Formula  Space group  Functional  Result
Ba3BiN  P63/mmc  r2SCAN+rVV10  mean Bader charge (Ba) 1.23 e; mean Bader charge (Bi) -1.89 e; mean Bader charge (N) -1.79 e
C18H10Cl2N2O  P-1  r2SCAN+rVV10  mean Bader charge (C) 0.18 e; mean Bader charge (H) 0.09 e; mean Bader charge (O) -1.18 e; mean Bader charge (N) -1.25 e; mean Bader charge (Cl) -0.21 e
AgCu2InF8  I-4  r2SCAN+U  mean Bader charge (Ag) 0.84 e; mean Bader charge (Cu) 1.42 e; mean Bader charge (In) 2.25 e; mean Bader charge (F) -0.74 e
orthorhombic Sc5Si6  Cmmm  DFT-r2SCAN  mean Bader charge (Sc) 1.47 e; mean Bader charge (Si) -1.22 e